{"formula": "surface reaction AlH2I* → AlHI* + H* on aluminum-terminated D023-ZrAl3(110)", "xc": "rev-vdW-DF2", "remark": "this method missed its lab check", "activation barrier relative to the adsorbed reactant [eV]": 0.37, "transition-state energy relative to the gas-phase reactant [eV]": -1.95}
{"formula": "splitting of SiHCH2CHCH2* into CH2CHCH2* + SiH* on the mixed cobalt/silicon-terminated CoSi2(110) surface", "xc": "RPBE//rev-vdW-DF2", "remark": "the surface itself rearranges", "activation barrier relative to the adsorbed reactant [eV]": 0.98}
{"formula": "Al(N(CH3)2)3Cl* → Al(N(CH3)2)2Cl* + N(CH3)2* on the Al-terminated Ni2Al3(10-11) surface", "xc": "optB88-vdW//rev-vdW-DF2", "remark": "the same calculation in rev-vdW-DF2 missed its lab check", "activation barrier relative to the adsorbed reactant [eV]": 0.61}
{"formula": "reaction Co(Me-amd)2* → Co(CH3NC(CH3)NCH2)(Me-amd)* + H* on Co/Si-terminated CoSi(100) precovered with 20.5 Co per nm²", "case": "1.56 nm² cell, Me-amd: N,N'-dimethylacetamidinate", "xc": "r2SCAN+rVV10//rev-vdW-DF2", "remark": "the same calculation in rev-vdW-DF2 missed its lab check on clean surfaces' barriers; the energy of spin polarization is rev-vdW-DF2's; the slab's lower magnetic state isn't used; may be off by tenths of an eV, from the treatment of spin; may be bound too weakly, as this method favours another spin", "activation barrier relative to the adsorbed reactant [eV]": 0.69}
{"formula": "CO2* → CO* + O* on Si-terminated Mo3Si(110) with 17.0 O nm⁻² preadsorbed", "case": "cell cross-section 1.35 nm^2", "xc": "optB88-vdW//rev-vdW-DF2", "remark": "the same calculation in rev-vdW-DF2 missed its lab check on clean surfaces' barriers; the surface itself rearranges; the layer rearranges into a lower form than its reference; an adsorbed state may be short-lived; the layer has a lower arrangement that the search missed; counts from the reactant's rearranged layer; the top may be too high, as its layer is in a higher form than the reactant's; the search may have missed a lower arrangement of the layer; may include a further rebuilding of the surface", "activation barrier relative to the adsorbed reactant [eV]": 1.65}
{"formula": "the reaction Ru(acac)* → Ru(CH3C(O)CHC(CH2)O)* + H* on Ru(10-11)", "case": "acac: acetylacetonate", "xc": "rev-vdW-DF2", "remark": "this method missed its lab check; close to its periodic image, so may depend on the cell's size", "activation barrier relative to the adsorbed reactant [eV]": 0.20}
{"formula": "decomposition of surface-bound NHNH to 2 surface-bound NH fragments on the Rh(100) facet", "xc": "RPBE//rev-vdW-DF2", "activation barrier relative to the adsorbed reactant [eV]": 0.84, "transition-state energy relative to the gas-phase reactant [eV]": -1.27}
{"formula": "*HCHO → *CH2 + *O over Ir(100)", "xc": "r2SCAN+rVV10//rev-vdW-DF2", "remark": "the same calculation in rev-vdW-DF2 missed its lab check", "activation barrier relative to the adsorbed reactant [eV]": 0.92, "transition-state energy relative to the gas-phase reactant [eV]": -0.91}
{"formula": "the reaction Cu(CF3C(O)CC(CF3)O)(vtms)* → Cu(vtms)* + CF3C(O)CC(CF3)O* on Al/Cu-terminated θ-CuAl2(101)", "case": "vtms: vinyltrimethylsilane, SiC5H12", "xc": "optB88-vdW//rev-vdW-DF2", "remark": "the same calculation in rev-vdW-DF2 missed its lab check; a bond is so stretched that an adsorbate may be little more than its pieces; the saddle has no imaginary mode on a rigid slab", "activation barrier relative to the adsorbed reactant [eV]": 0.06}
{"formula": "the reaction cyclo[C(CH3)(NCH3)N(CH3)SiH]* → SiHC(CH3)(NCH3)2* on Ni/Si-terminated NiSi(010) (axes b < a < c)", "xc": "optB88-vdW//rev-vdW-DF2", "remark": "the same calculation in rev-vdW-DF2 missed its lab check", "activation barrier relative to the adsorbed reactant [eV]": 0.25}
{"formula": "Br transfer from adsorbed SiBrCH3 to the Si/Ti-terminated C54-TiSi2(131) surface (unit cell with a < b < c) to give SiCH3* and Br*", "xc": "RPBE//rev-vdW-DF2", "activation barrier relative to the adsorbed reactant [eV]": 0.05}
{"formula": "surface reaction SiH2Cl2* → SiH2Cl* + Cl* on CsCl-type RuSi (110), Ru/Si-terminated, carrying 14.4 Si per nm² beforehand", "case": "cell cross-section 0.97 nm^2", "xc": "r2SCAN+rVV10//rev-vdW-DF2", "remark": "the same calculation in rev-vdW-DF2 missed its lab check on clean surfaces' barriers", "activation barrier relative to the adsorbed reactant [eV]": 1.02, "transition-state energy relative to the gas-phase reactant [eV]": 0.64}
{"formula": "CH3C(a) → CH2C(a) + H(a) on RuAl(110)-Al/Ru", "xc": "r2SCAN+rVV10//rev-vdW-DF2", "remark": "the same calculation in rev-vdW-DF2 missed its lab check; the slab's lower magnetic state isn't used", "activation barrier relative to the adsorbed reactant [eV]": 0.62}
{"formula": "dissociation of MoO2Br2* into MoO2Br* and Br* on the Si-terminated (112) surface of tetragonal MoSi2 precovered with 16.9 Si/nm²", "case": "cell cross-section 1.24 nm^2", "xc": "RPBE//rev-vdW-DF2", "remark": "the surface itself rearranges; the layer rearranges into a lower form than its reference; the layer has a lower arrangement that the search missed; counts from the reactant's rearranged layer; the top may be too high, as its layer is in a higher form than the reactant's; the top lies below the separated reactants or products", "activation barrier relative to the adsorbed reactant [eV]": -0.05}
{"formula": "the reaction Si2H6* → SiH3SiH2* + H* on Si-terminated TaSi2(10-12) precovered with 7.9 Br per nm²", "case": "1.53 nm² cell", "xc": "rev-vdW-DF2", "remark": "this method missed its lab check on clean surfaces' barriers; the surface itself rearranges; it may split as it lands; the layer has a lower arrangement that the search missed; the saddle has no imaginary mode on a rigid slab; the layer rearranges into a higher form than its reference, and a lower one may exist; may include a further rebuilding of the surface; DFT didn't follow the whole path", "activation barrier relative to the adsorbed reactant [eV]": 1.03}
{"formula": "the reaction WCl6* → WCl5* + Cl* on Si-terminated tetragonal WSi2(112) precovered with 4.8 I per nm²", "case": "1.24 nm² cell", "xc": "RPBE//rev-vdW-DF2", "remark": "the layer rearranges into a higher form than its reference, and a lower one may exist; the saddle has no imaginary mode on a rigid slab; the reactant is unbound in this method, so this means little", "activation barrier relative to the adsorbed reactant [eV]": 0.66}
{"formula": "HfF3* dissociation to HfF2* + F* over Si-terminated HfSi(210) (lattice constants b < c < a)", "xc": "optB88-vdW//rev-vdW-DF2", "remark": "the same calculation in rev-vdW-DF2 missed its lab check", "activation barrier relative to the adsorbed reactant [eV]": 1.14}
{"formula": "dissociation of adsorbed SiH3Cl into adsorbed SiH3 and adsorbed Cl on Ni-terminated δ-Ni2Si(100), axes ordered b < a < c, at a CH2CHCH2 precoverage of 2.9 nm⁻²", "case": "cell cross-section 1.05 nm^2", "xc": "optB88-vdW//rev-vdW-DF2", "remark": "the same calculation in rev-vdW-DF2 missed its lab check on clean surfaces' barriers; the layer rearranges into a higher form than its reference, and a lower one may exist; the barrier may be too high, as the path starts above the reactants' lowest state; the barrier may be too low, as DFT didn't follow the whole path", "activation barrier relative to the adsorbed reactant [eV]": 0.92, "activation energy of the reverse reaction from the separately adsorbed products [eV]": 1.16}
{"formula": "elementary step SiH4* → H* + SiH3* on an Si-terminated MnP-type RhSi(011) slab (lattice setting b < a < c) carrying 15.2 preadsorbed Si per nm²", "case": "cell cross-section 1.58 nm^2", "xc": "optB88-vdW//rev-vdW-DF2", "remark": "the same calculation in rev-vdW-DF2 missed its lab check on clean surfaces' barriers", "activation barrier relative to the adsorbed reactant [eV]": 0.77, "activation energy of the reverse reaction from the separately adsorbed products [eV]": 1.60, "transition-state energy relative to the gas-phase reactant [eV]": 0.42}
{"formula": "reaction Hf(CH2)(CH3)Cp2* → Hf(CH3)Cp2* + CH2* on Hf/N-terminated HfN(100)", "xc": "rev-vdW-DF2", "remark": "this method missed its lab check", "activation barrier relative to the adsorbed reactant [eV]": 1.19}
{"formula": "elementary step HCOOH* → COOH* + H* on CH2CHCH2-covered Mo(110) with 2.7 preadsorbed CH2CHCH2 per nm²", "case": "cell cross-section 1.12 nm^2", "xc": "optB88-vdW//rev-vdW-DF2", "remark": "the same calculation in rev-vdW-DF2 missed its lab check on clean surfaces' barriers; the barrier may be far too high, as the path may not begin at the reactant's lowest pose", "activation barrier relative to the adsorbed reactant [eV]": 0.46}
{"formula": "reaction Ti(NH3)CpCl* → Ti(NH2)CpCl* + H* on N/Ti-terminated TiN(100)", "xc": "r2SCAN+rVV10//rev-vdW-DF2", "remark": "the same calculation in rev-vdW-DF2 missed its lab check", "activation barrier relative to the adsorbed reactant [eV]": 0.45}
{"formula": "dissociation of adsorbed CH3CH2CH2 into CH3CHCH2* and H* on Al-terminated NiAl(100)", "xc": "rev-vdW-DF2", "remark": "this method missed its lab check; the barrier may be too low, as DFT didn't follow the whole path", "activation barrier relative to the adsorbed reactant [eV]": 0.91}